Computed values

r²SCAN run on hcp Ru Σ13 (31-40)[0001] symmetric tilt grain boundary containing Nb, one impurity atom per 0.83 nm² (remark: this method missed its lab check) finished: segregation energy at the preferred site with respect to the substitutional position in bulk Ru (negative = exothermic) = -1.01 eV